Q: What does PBEsol give for a (001) slab of AuPd2Hf2 (~10 Å thick, indexed on the ordered crystal's axes, outermost Au replaced by Ag)?
A: The average nearest-neighbour interatomic distance is 2.696 Å, the geometric thickness (center to center of the outermost atoms) is 7.243 Å and the distance from a substituted site to the nearest host atom in the film is 2.882 Å.

Q: What does r²SCAN give for the Mg6Si2N(111) surface (space group No. 225) (film thickness 19.5 Å)?
A: The average nearest-neighbour interatomic distance is 2.277 Å, the vertical distance between the film's topmost and bottommost nuclei is 17.23 Å and the minimum distance between any two atoms is 2.062 Å.

Q: What does r²SCAN give for the Al3PdMg3Ge2(10-10) surface (space group No. 189) (film thickness 5.8 Å)?
A: The average nearest-neighbour interatomic distance is 2.621 Å, the vertical distance between the film's topmost and bottommost nuclei is 4.384 Å and the minimum distance between any two atoms is 2.542 Å.

Task: estimate the r²SCAN result for the (001) surface of HfTaSi (space group I4/mmm) (21.7 Å film).
Answer: average nearest-neighbour interatomic distance 2.726 Å, vertical distance between the film's topmost and bottommost nuclei 19.21 Å and minimum distance between any two atoms 2.704 Å

Task: estimate the PBEsol result for a (10-10) film of TaPd3 (about 14 Å thick ({10-10} on the underlying hexagonal axes), with Au for the outermost Pd).
Answer: average nearest-neighbour interatomic distance 2.714 Å, geometric thickness (center to center of the outermost atoms) 12.79 Å and distance from a substituted site to the nearest host atom in the film 2.763 Å

Task: estimate the r²SCAN result for the B11 AgTi(101) surface (film thickness 5.4 Å).
Answer: average nearest-neighbour interatomic distance 2.764 Å, vertical distance between the film's topmost and bottommost nuclei 5.308 Å and minimum distance between any two atoms 2.693 Å

Task: estimate the HSE06 result for the TiCsO6I(11-20) surface (space group No. 149) (film thickness 10.4 Å).
Answer: average nearest-neighbour interatomic distance 1.958 Å, vertical distance between the film's topmost and bottommost nuclei 10.30 Å and minimum distance between any two atoms 1.625 Å

Task: estimate the r²SCAN result for the Au6Pd2Cr(001) surface (space group No. 12) (film thickness 18.2 Å) (remark: not the ground state).
Answer: average nearest-neighbour interatomic distance 2.807 Å, vertical distance between the film's topmost and bottommost nuclei 16.28 Å and minimum distance between any two atoms 2.763 Å

Task: estimate the PBEsol result for the In6P2As3Sb(110) surface (space group No. 10) (film thickness 10.3 Å).
Answer: average nearest-neighbour interatomic distance 2.658 Å, vertical distance between the film's topmost and bottommost nuclei 9.444 Å and minimum distance between any two atoms 2.478 Å

Task: estimate the HSE06 result for the ordered In0.75Ga0.25P(100) surface (space group No. 121) (film thickness 5.8 Å).
Answer: average nearest-neighbour interatomic distance 2.451 Å, vertical distance between the film's topmost and bottommost nuclei 5.569 Å and minimum distance between any two atoms 2.241 Å

Q: What does r²SCAN give for the InCu(10-10) surface (space group No. 191) (film thickness 6.1 Å)?
A: The average nearest-neighbour interatomic distance is 2.573 Å, the vertical distance between the film's topmost and bottommost nuclei is 4.831 Å and the minimum distance between any two atoms is 2.500 Å.

Task: estimate the r²SCAN result for the (11-20) surface of Ga3AlAs4 (space group P3m1) (4.0 Å film).
Answer: average nearest-neighbour interatomic distance 2.389 Å, vertical distance between the film's topmost and bottommost nuclei 2.427 Å and minimum distance between any two atoms 2.385 Å

Task: estimate the PBEsol result for a (110) slab of CuAg3 (~8 Å thick ({100} of the parent cubic lattice), outermost Ag replaced by Cd).
Answer: average nearest-neighbour interatomic distance 2.678 Å, geometric thickness (center to center of the outermost atoms) 6.395 Å and distance from a substituted site to the nearest host atom in the film 2.646 Å

Task: estimate the r²SCAN result for the ZnAuYLa(110) surface (space group No. 99) (film thickness 5.1 Å).
Answer: average nearest-neighbour interatomic distance 2.922 Å, vertical distance between the film's topmost and bottommost nuclei 2.810 Å and minimum distance between any two atoms 2.837 Å

Q: What does r²SCAN give for the (100) surface of Ti2Al3 (space group I4/mmm) (5.6 Å film)?
A: The average nearest-neighbour interatomic distance is 2.703 Å, the vertical distance between the film's topmost and bottommost nuclei is 5.614 Å and the minimum distance between any two atoms is 2.637 Å.

Q: What does r²SCAN give for the (100) surface of LaRuAsO (space group P4/nmm) (6.1 Å film)?
A: The average nearest-neighbour interatomic distance is 2.338 Å, the vertical distance between the film's topmost and bottommost nuclei is 4.173 Å and the minimum distance between any two atoms is 2.285 Å.

Task: estimate the r²SCAN result for the Ir3Nb(10-10) surface (space group No. 194) (film thickness 9.6 Å).
Answer: average nearest-neighbour interatomic distance 2.681 Å, vertical distance between the film's topmost and bottommost nuclei 7.737 Å and minimum distance between any two atoms 2.651 Å

Q: What does PBEsol give for a (10-10) slab of BiMg5 (thickness ≈ 8 Å, indexed as {11-20} in the underlying hexagonal cell, Al substituted for the outermost Mg)?
A: The average nearest-neighbour interatomic distance is 2.904 Å, the geometric thickness (center to center of the outermost atoms) is 6.732 Å and the distance from a substituted site to the nearest host atom in the film is 2.814 Å.

Q: What does HSE06 give for the RhNaS2(10-10) surface (space group No. 164) (film thickness 9.3 Å)?
A: The average nearest-neighbour interatomic distance is 2.433 Å, the vertical distance between the film's topmost and bottommost nuclei is 7.936 Å and the minimum distance between any two atoms is 2.247 Å.

Q: What does r²SCAN give for the SnZnBa2(010) surface (space group No. 11) (film thickness 9.6 Å)?
A: The average nearest-neighbour interatomic distance is 3.091 Å, the vertical distance between the film's topmost and bottommost nuclei is 7.463 Å and the minimum distance between any two atoms is 2.791 Å.

Task: estimate the PBEsol result for the CoFeSi(010) surface (space group No. 62) (film thickness 3.7 Å).
Answer: average nearest-neighbour interatomic distance 2.373 Å, vertical distance between the film's topmost and bottommost nuclei 2.227 Å and minimum distance between any two atoms 2.359 Å

Task: estimate the HSE06 result for the (010) surface of Mg2GeSiN4 (space group Pmn21) (11.4 Å film).
Answer: average nearest-neighbour interatomic distance 1.830 Å, vertical distance between the film's topmost and bottommost nuclei 9.255 Å and minimum distance between any two atoms 1.727 Å

Task: estimate the PBEsol result for a (11-20) slab of Zn2HgS3 (~8 Å thick, indexed on the ordered crystal's axes, outermost S replaced by Te).
Answer: average nearest-neighbour interatomic distance 2.331 Å, geometric thickness (center to center of the outermost atoms) 7.559 Å and distance from a substituted site to the nearest host atom in the film 2.571 Å

Task: estimate the r²SCAN result for the Mo6TaTi2(010) surface (space group No. 12) (film thickness 19.8 Å).
Answer: average nearest-neighbour interatomic distance 2.665 Å, vertical distance between the film's topmost and bottommost nuclei 17.60 Å and minimum distance between any two atoms 2.626 Å

Q: What does r²SCAN give for the Ru2LaGeSi(100) surface (space group No. 107) (film thickness 8.5 Å)?
A: The average nearest-neighbour interatomic distance is 2.515 Å, the vertical distance between the film's topmost and bottommost nuclei is 6.539 Å and the minimum distance between any two atoms is 2.316 Å.

Q: What does r²SCAN give for the AuPtNb(001) surface (space group No. 63) (film thickness 11.6 Å)?
A: The average nearest-neighbour interatomic distance is 2.776 Å, the vertical distance between the film's topmost and bottommost nuclei is 9.899 Å and the minimum distance between any two atoms is 2.731 Å.

Task: estimate the r²SCAN result for the NiMoB2(010) surface (space group No. 11) (film thickness 7.6 Å).
Answer: average nearest-neighbour interatomic distance 1.950 Å, vertical distance between the film's topmost and bottommost nuclei 6.226 Å and minimum distance between any two atoms 1.693 Å

Task: estimate the PBEsol result for the (001) surface of NbCrTe5 (space group P21/m) (20.1 Å film).
Answer: average nearest-neighbour interatomic distance 2.723 Å, vertical distance between the film's topmost and bottommost nuclei 18.25 Å and minimum distance between any two atoms 2.574 Å

Task: estimate the r²SCAN result for the TiZrTe3(010) surface (space group No. 11) (film thickness 7.6 Å).
Answer: average nearest-neighbour interatomic distance 2.712 Å, vertical distance between the film's topmost and bottommost nuclei 6.777 Å and minimum distance between any two atoms 2.578 Å

Task: estimate the PBEsol result for the Al5Pd4Co(110) surface (space group No. 123) (film thickness 4.2 Å).
Answer: average nearest-neighbour interatomic distance 2.529 Å, vertical distance between the film's topmost and bottommost nuclei 2.088 Å and minimum distance between any two atoms 2.424 Å

Task: estimate the HSE06 result for the MgRbSbBr6(11-20) surface (space group No. 149) (film thickness 7.1 Å).
Answer: average nearest-neighbour interatomic distance 2.620 Å, vertical distance between the film's topmost and bottommost nuclei 6.276 Å and minimum distance between any two atoms 2.420 Å

Task: estimate the r²SCAN result for the OsMgO4(010) surface (space group No. 65) (film thickness 13.0 Å).
Answer: average nearest-neighbour interatomic distance 1.896 Å, vertical distance between the film's topmost and bottommost nuclei 12.35 Å and minimum distance between any two atoms 1.793 Å